elementary step *NH → *H + *N on Ir(100) / harmonic transition-state theory on r²SCAN+rVV10//rev-vdW-DF2 (remark: the same calculation in rev-vdW-DF2 missed its lab check on barriers) / log10 of the forward rate constant in s⁻¹ (200 °C): 2.0 / log10 of the forward rate constant in s⁻¹ (300 °C): 4.0 / log10 of the forward rate constant in s⁻¹ (400 °C): 5.4 / log10 of the backward rate constant in s⁻¹ (300 °C, per site at unit coverages): 4.7
the reaction CH2CHCHCH* → CH2CHCCH* + H* on Rh(100) / harmonic transition-state theory on rev-vdW-DF2 (remark: this method missed its lab check on barriers) / log10 of the forward rate constant in s⁻¹ (200 °C): 11.5 / log10 of the forward rate constant in s⁻¹ (300 °C): 11.7 / log10 of the forward rate constant in s⁻¹ (400 °C): 12.0 / log10 of the backward rate constant in s⁻¹ (300 °C, per site at unit coverages): 7.1
SiH3N(CH3)2* → SiH2N(CH3)2* + H* on Ni-precovered Ni/Si-terminated NiSi(111) (7.8 Ni/nm²), simulation cell of 1.16 nm² in the surface plane / harmonic transition-state theory on r²SCAN+rVV10//rev-vdW-DF2 (remark: the same calculation in rev-vdW-DF2 missed its lab check on clean surfaces' barriers; an adsorbed state may be short-lived; it may split as it lands; may be too fast, as any rise to the separated fragments isn't counted) / log10 of the forward rate constant in s⁻¹ (200 °C): 13.0 / log10 of the forward rate constant in s⁻¹ (300 °C): 13.1 / log10 of the forward rate constant in s⁻¹ (400 °C): 13.1
N2O* → NO* + N* on Ru(0001) precovered with 2.0 CH2CHCHCH2/nm², simulation cell of 1.02 nm² in the surface plane / harmonic transition-state theory on optB88-vdW//rev-vdW-DF2 (remark: the same calculation in rev-vdW-DF2 missed its lab check on clean surfaces' barriers) / log10 of the forward rate constant in s⁻¹ (200 °C): 11.8 / log10 of the forward rate constant in s⁻¹ (300 °C): 12.0 / log10 of the forward rate constant in s⁻¹ (400 °C): 12.1 / log10 of the backward rate constant in s⁻¹ (300 °C, per site at unit coverages): -5.8 / log10 of the reaction probability per collision from the gas (300 °C, if the layer doesn't block it): 0.0